{"formula": "unsupported (-111) nanosheet comprising 6 cationic layers of m-Hf0.5Zr0.5O2 (P21/c)", "case": "Hf and Zr in alternate planes, with 2 H2O taken up on each face, doped with 2 N for O and 1 O vacancy per 44 Å² cell, dopants in the middle layers", "xc": "r2SCAN on r2SCAN+rVV10 geometries", "remark": "not checked against measurements", "dopant solution energy referenced to NH3 (taken up) and H2O (released) [eV per N]": 3.231}
{"formula": "a free-standing (101) film of 6 cation layers cut from tetragonal (P42/nmc) ZrO2", "case": "indexed on a 3.6 × 3.6 × 5.2 Å cell, bare, doped with 1 N for O and 1 F for O per 45 Å² cell, dopants in the outermost cation layer", "xc": "one-shot HSE06 on r2SCAN+rVV10 orbitals and geometries", "remark": "not checked against measurements", "N substitution energy, HF and NH3 consumed and H2O produced [eV per N]": 0.814}
{"formula": "a free-standing (110) film of 6 cation layers cut from rutile (P42/mnm) TiO2", "case": "2×1 cell, bare, doped with 1 N for O and 1 F for O per 38 Å² cell, dopants in the middle layers", "xc": "r2SCAN+rVV10", "remark": "not checked against measurements", "N substitution energy, HF and NH3 consumed and H2O produced [eV per N]": 1.552, "doping-induced change in vacuum-level offset (absolute value) [eV]": 0.13}
{"formula": "a free-standing (100) film of 6 cation layers cut from polar orthorhombic (Pca21) HfO2", "case": "polar axis c, 1×2 cell, bare, doped with 1 N for O and 1 F for O per 51 Å² cell, dopants in the outermost cation layer", "xc": "r2SCAN on r2SCAN+rVV10 geometries", "remark": "not checked against measurements", "N substitution energy, HF and NH3 consumed and H2O produced [eV per N]": 1.140, "change in E_vac(dopant side) − E_vac(far side) due to doping [eV]": -0.49}